First-principles data

With DFT (r2SCAN), we obtain for Sr3Pd2P3 (Cmcm) a shear modulus of 40 GPa and a tensile modulus of 100 GPa.
Calculations on titanium vanadium oxide (Ti3V2O9) (C2/c) with HSE06 (on a learned potential's structures, which DFT didn't relax again where its forces were small, with any size correction from that potential's own relaxations, and in HSE06's lattice) yield a copper interstitial migration energy along the most favorable pathway (HSE06) of 0.725 eV.